According to LAK, Cs substituting for K in KBi2 in Fd-3m (1 in 8) (remark: doubtful: it includes the strain energy of another functional's geometry) has a substitution energy of 0.0 eV.

At the MACE-MPA-0 (machine-learned potential) level, CoIrNi₂Si₈ in R-3m shows a B0 of 176 GPa.

At the DFT-PBEsol level, a 2D slab of Al₂In₄Te₃Se₃ shows a mixing energy relative to isostructural In₂TeSe and Al₂TeSe sheets of 3.156 meV atom⁻¹.

At the DFT-PBE level, SnS2 in Pbcn shows a V/N of 23 Å3/atom.

According to DFT-PBEsol, Cs₃Mg₃Br₇Cl₂ in C2/m has a calculated band gap of 3.9 eV.

At the DFT-PBEsol level, Ru₂ZnSi(110) surface in P4/mmm (8.2 Å film) shows a specific surface energy of 2.2 J/m^2.

At the PET-OMat-S (machine-learned potential) level, a neutral Cd-on-Zn antisite defect in Cd₃ZnTe₄ in P3m1 (32-atom cell, from the pure elements) shows a formation enthalpy of -0.1 eV.

At the SevenNet-0 (machine-learned potential) level, SrYTiB₂O₇ in R3 shows a V/N of 17 Å3/atom.